Simulation summary

| crystal | space group | case | theory | remark | result |
|---|---|---|---|---|---|
| sapphire (aluminium oxide) | - | Hf_Al–Ge_Al complex, charge -1, spin 1/2, about C3 symmetry, nucleus: O with 4 Al at 1.86 to 1.98 Å, 3.02 Å from the atom with the most spin, mean of 3 alike | DD-PBE0 on HSE06 geometries | - | a_iso(¹⁷O) -21.0 MHz; ¹⁷O dipolar hyperfine coupling T (A∥ = a_iso + 2T) -2.66 MHz; quadrupolar coupling constant χ of oxygen-17 2.28 MHz; net spin within the atom's Voronoi cell 0.031 electrons |
| monoclinic zirconium oxide | - | point defect Pb_Zr, charge -1, spin 1/2, about C1 symmetry, nucleus: O with 2 Zr at 2.03 to 2.06 Å and 1 Pb at 2.30 Å, 2.3 Å from the atom with the most spin | HSE | this charge is never the stable one | a_iso(¹⁷O) -21.6 MHz; ¹⁷O dipolar hyperfine coupling T (A∥ = a_iso + 2T) -9.90 MHz; net spin within the atom's Voronoi cell 0.061 electrons; s contribution to the site's PAW-sphere spin magnetisation 0.003 electrons; l = 1 component of the spin population in the atom's PAW sphere 0.049 electrons |
| monoclinic hafnium dioxide | - | Sc_Hf–F_O complex, charge -1, spin 1/2, on the O site with 3 Hf at a mean 2.08 Å, about C1 symmetry, nucleus: O with 4 Hf at 2.12 to 2.28 Å, 2.13 Å from the atom with the most spin | PBEsol on HSE06 geometries | - | a_iso(¹⁷O) -1.15 MHz; ¹⁷O dipolar hyperfine coupling T (A∥ = a_iso + 2T) -6.01 MHz; quadrupolar coupling constant χ of oxygen-17 0.30 MHz; net spin within the atom's Voronoi cell 0.077 electrons |
| quartz (silicon dioxide) | No. 154 | Naᵢ–Ge_Si complex, charge 0, spin 1/2, about C1 symmetry, nucleus: O with 1 Si at 1.60 Å, 1 Ge at 1.85 Å and 1 Na at 2.19 Å, 1.85 Å from the atom with the most spin | HSE | this charge is never the stable one | a_iso(¹⁷O) -32.0 MHz; ¹⁷O dipolar hyperfine coupling T (A∥ = a_iso + 2T) -4.84 MHz; quadrupolar coupling constant χ of oxygen-17 -6.04 MHz; η_Q 0.29; net spin within the atom's Voronoi cell 0.030 electrons; s contribution to the site's PAW-sphere spin magnetisation 0.004 electrons |
| zircon-type hafnium orthosilicate | - | Ti_Hf–Al_Si complex, charge +1, spin 1, about C1 symmetry, nucleus: O with 1 Al at 1.76 Å, 1 Ti at 1.95 Å and 1 Hf at 2.81 Å, 2.89 Å from the atom with the most spin | DD-PBE0 on HSE06 geometries | - | a_iso(¹⁷O) -31.8 MHz; ¹⁷O dipolar hyperfine coupling T (A∥ = a_iso + 2T) -49.4 MHz; quadrupolar coupling constant χ of oxygen-17 -10.8 MHz; net spin within the atom's Voronoi cell 0.654 electrons |